DFT results

compound	symmetry	method	result
Ba2Hf3Se8	C2/m	r²SCAN+rVV10	electrons per atom (filled shells, Ba 5p) 6.0; band centre from the valence band top (filled shells, Ba 5p) -12.50 eV; electrons per atom (filled shells, Hf 5d) 2.6; electrons per atom (filled shells, Se 4p) 4.8; band centre from the valence band top (filled shells, Se 4p) -2.00 eV
Sc4NiGa	P21/m	r²SCAN	electrons per atom (filled shells, Ga 4p) 2.9; band centre from the Fermi level (filled shells, Ga 4p) -1.86 eV
Sr2PtAuP2	P-6m2	r²SCAN	electrons per atom (filled shells, Pt 5d) 9.2; band centre from the Fermi level (filled shells, Pt 5d) -3.18 eV; electrons per atom (filled shells, Au 5d) 9.7; band centre from the Fermi level (filled shells, Au 5d) -5.20 eV; electrons per atom (filled shells, P 3p) 4.3; band centre from the Fermi level (filled shells, P 3p) -3.14 eV
V2MoTe6	C2/m	r²SCAN+rVV10	electrons per atom (filled shells, V 3d) 3.9; band centre from the Fermi level (filled shells, V 3d) -1.69 eV; electrons per atom (filled shells, Mo 4d) 5.4; band centre from the Fermi level (filled shells, Mo 4d) -2.47 eV; electrons per atom (filled shells, Te 5s) 1.8; band centre from the Fermi level (filled shells, Te 5s) -11.29 eV
La3Ni2PtZn3	P-62m	r²SCAN	electrons per atom (filled shells, Pt 5d) 9.2; band centre from the Fermi level (filled shells, Pt 5d) -3.41 eV; electrons per atom (filled shells, Zn 3d) 10; band centre from the Fermi level (filled shells, Zn 3d) -7.24 eV
NaNi4P3	P4/mmm	r²SCAN	electrons per atom (filled shells, Ni 3d) 8.9; band centre from the Fermi level (filled shells, Ni 3d) -2.49 eV; electrons per atom (filled shells, P 3p) 3.9; band centre from the Fermi level (filled shells, P 3p) -5.10 eV
BaCu2BiSb	P4/nmm	r²SCAN+rVV10	electrons per atom (filled shells, Bi 6p) 3.8; band centre from the Fermi level (filled shells, Bi 6p) -3.00 eV; electrons per atom (filled shells, Sb 5s) 1.7; band centre from the Fermi level (filled shells, Sb 5s) -9.52 eV; electrons per atom (filled shells, Sb 5p) 4.4; band centre from the Fermi level (filled shells, Sb 5p) -2.76 eV
MnCu3Au4	Pmma	r²SCAN	electrons per atom (filled shells, Mn 3d) 5.5; band centre from the Fermi level (filled shells, Mn 3d) -3.39 eV; electrons per atom (filled shells, Cu 3d) 9.8; band centre from the Fermi level (filled shells, Cu 3d) -2.51 eV; electrons per atom (filled shells, Au 5d) 9.7; band centre from the Fermi level (filled shells, Au 5d) -4.93 eV
BaBiP	Cmcm	r²SCAN+rVV10	electrons per atom (filled shells, P 3p) 4.1; band centre from the Fermi level (filled shells, P 3p) -2.82 eV
Y2IrPd	Fm-3m	r²SCAN	electrons per atom (filled shells, Y 4d) 2.0; band centre from the Fermi level (filled shells, Y 4d) -2.77 eV; electrons per atom (filled shells, Ir 5d) 8.1; band centre from the Fermi level (filled shells, Ir 5d) -2.58 eV; electrons per atom (filled shells, Pd 4d) 9.3; band centre from the Fermi level (filled shells, Pd 4d) -3.45 eV
InGa2SnS6	C2/c	r²SCAN	electrons per atom (filled shells, Sn 5s) 1.5; band centre from the Fermi level (filled shells, Sn 5s) -6.75 eV; electrons per atom (filled shells, Sn 5p) 1.8; electrons per atom (filled shells, S 3p) 4.6; band centre from the Fermi level (filled shells, S 3p) -3.63 eV
CuMn2(PO4)3	P-1	r²SCAN+U	electrons per atom (filled shells, O 2p) 5.0; band centre from the valence band top (filled shells, O 2p) -3.49 eV
C11H14BrNO3	P21	r²SCAN+rVV10	electrons per atom (filled shells, N 2p) 3.5; band centre from the valence band top (filled shells, N 2p) -2.78 eV; electrons per atom (filled shells, Br 4p) 5.0; band centre from the valence band top (filled shells, Br 4p) -1.80 eV
Zr3TaPd12	P4/mmm	r²SCAN	electrons per atom (filled shells, Zr 4d) 2.8; band centre from the Fermi level (filled shells, Zr 4d) -4.12 eV; electrons per atom (filled shells, Ta 5d) 3.7; band centre from the Fermi level (filled shells, Ta 5d) -3.80 eV; electrons per atom (filled shells, Pd 4d) 9.2; band centre from the Fermi level (filled shells, Pd 4d) -4.28 eV
Ba3SrAu4	Im-3m	r²SCAN	electrons per atom (filled shells, Ba 5p) 6.0; band centre from the Fermi level (filled shells, Ba 5p) -14.28 eV; electrons per atom (filled shells, Au 5d) 9.9; band centre from the Fermi level (filled shells, Au 5d) -4.58 eV
C11H14O8	P21	r²SCAN+rVV10	electrons per atom (filled shells, C 2p) 2.5; band centre from the valence band top (filled shells, C 2p) -4.98 eV; electrons per atom (filled shells, H 1s) 0.7; band centre from the valence band top (filled shells, H 1s) -4.66 eV; electrons per atom (filled shells, O 2p) 4.4; band centre from the valence band top (filled shells, O 2p) -3.64 eV
Ca2ZnN	Cmcm	r²SCAN	electrons per atom (filled shells, Zn 3d) 10; band centre from the Fermi level (filled shells, Zn 3d) -7.32 eV; electrons per atom (filled shells, N 2p) 4.9; band centre from the Fermi level (filled shells, N 2p) -1.66 eV
molybdenum diphosphide	Cmc21	r²SCAN	electrons per atom (filled shells, Mo 4d) 5.5; band centre from the Fermi level (filled shells, Mo 4d) -3.12 eV; electrons per atom (filled shells, P 3p) 3.4; band centre from the Fermi level (filled shells, P 3p) -4.48 eV
RbLaSe2	P63/mmc	r²SCAN+rVV10	electrons per atom (filled shells, Rb 4p) 6.0; band centre from the valence band top (filled shells, Rb 4p) -10.06 eV; electrons per atom (filled shells, La 5d) 1.7; electrons per atom (filled shells, La 4f) 0.2; band centre from the valence band top (filled shells, La 4f) -0.51 eV; electrons per atom (filled shells, Se 4p) 4.9
SrIn2GeSi	P3m1	r²SCAN	electrons per atom (filled shells, In 5s) 1.0; band centre from the Fermi level (filled shells, In 5s) -6.34 eV; electrons per atom (filled shells, In 5p) 1.9; band centre from the Fermi level (filled shells, In 5p) -4.21 eV; electrons per atom (filled shells, Ge 4s) 1.4; band centre from the Fermi level (filled shells, Ge 4s) -8.40 eV
α-silver aluminate	-	r²SCAN	electrons per atom (filled shells, Ag 4d) 9.7; band centre from the valence band top (filled shells, Ag 4d) -3.39 eV; electrons per atom (filled shells, Al 3p) 0.7; band centre from the valence band top (filled shells, Al 3p) -4.73 eV; electrons per atom (filled shells, O 2p) 5.1; band centre from the valence band top (filled shells, O 2p) -3.75 eV
SrAu6Zn3	P21/c	r²SCAN	electrons per atom (filled shells, Au 5d) 9.8; band centre from the Fermi level (filled shells, Au 5d) -4.66 eV; electrons per atom (filled shells, Zn 3d) 10; band centre from the Fermi level (filled shells, Zn 3d) -7.68 eV
Tl2Cr2GeTe6	C2/m	r²SCAN+rVV10	electrons per atom (filled shells, Tl 6s) 1.8; band centre from the Fermi level (filled shells, Tl 6s) -5.17 eV; electrons per atom (filled shells, Tl 6p) 1.2; electrons per atom (filled shells, Cr 3d) 4.9; band centre from the Fermi level (filled shells, Cr 3d) -2.07 eV; electrons per atom (filled shells, Ge 4s) 1.7
NaFe4Mo5O20	P-1	r²SCAN+U	electrons per atom (filled shells, Fe 3d) 6.0; band centre from the valence band top (filled shells, Fe 3d) -4.49 eV; electrons per atom (filled shells, Mo 4d) 3.4; band centre from the valence band top (filled shells, Mo 4d) -5.84 eV; electrons per atom (filled shells, O 2p) 4.8; band centre from the valence band top (filled shells, O 2p) -4.34 eV
K2AuVS4	Fddd	r²SCAN+rVV10	electrons per atom (filled shells, K 3p) 6.0; band centre from the valence band top (filled shells, K 3p) -14.10 eV; electrons per atom (filled shells, Au 5d) 9.4; band centre from the valence band top (filled shells, Au 5d) -4.36 eV; electrons per atom (filled shells, V 3d) 3.8; band centre from the valence band top (filled shells, V 3d) -3.06 eV
Mg3RhAu2In3	P-62m	r²SCAN	electrons per atom (filled shells, In 5p) 2.7; band centre from the Fermi level (filled shells, In 5p) -3.26 eV
Ti2RhSn	P4/mmm	r²SCAN	electrons per atom (filled shells, Ti 3d) 2.9; band centre from the Fermi level (filled shells, Ti 3d) -1.79 eV; electrons per atom (filled shells, Rh 4d) 8.4; band centre from the Fermi level (filled shells, Rh 4d) -2.71 eV; electrons per atom (filled shells, Sn 5s) 1.3; band centre from the Fermi level (filled shells, Sn 5s) -8.49 eV
Cu2FeCrO4	P-3m1	r²SCAN+U	electrons per atom (filled shells, O 2p) 5.1; band centre from the valence band top (filled shells, O 2p) -4.71 eV
GeSi2S6	C2/c	r²SCAN	electrons per atom (filled shells, Ge 4s) 1.2; band centre from the valence band top (filled shells, Ge 4s) -10.14 eV; electrons per atom (filled shells, Ge 4p) 2.1; electrons per atom (filled shells, Si 3p) 2.2; electrons per atom (filled shells, S 3p) 4.5; band centre from the valence band top (filled shells, S 3p) -2.59 eV
Ba2AgAu4Ge3	P-4m2	r²SCAN	electrons per atom (filled shells, Ba 5p) 6.0; band centre from the Fermi level (filled shells, Ba 5p) -13.49 eV; electrons per atom (filled shells, Ag 4d) 9.9; band centre from the Fermi level (filled shells, Ag 4d) -4.71 eV; electrons per atom (filled shells, Au 5d) 9.7; band centre from the Fermi level (filled shells, Au 5d) -4.77 eV
NaY(CN2)2	Pbcn	r²SCAN	electrons per atom (filled shells, Y 4d) 1.3; band centre from the valence band top (filled shells, Y 4d) -3.68 eV; electrons per atom (filled shells, C 2p) 1.9; band centre from the valence band top (filled shells, C 2p) -4.50 eV; electrons per atom (filled shells, N 2p) 4.0; band centre from the valence band top (filled shells, N 2p) -2.94 eV
Ag4Zn8Ge	Pmm2	r²SCAN	electrons per atom (filled shells, Ag 4d) 9.9; band centre from the Fermi level (filled shells, Ag 4d) -5.37 eV; electrons per atom (filled shells, Zn 3d) 10; band centre from the Fermi level (filled shells, Zn 3d) -7.81 eV; electrons per atom (filled shells, Ge 4s) 1.8; band centre from the Fermi level (filled shells, Ge 4s) -8.31 eV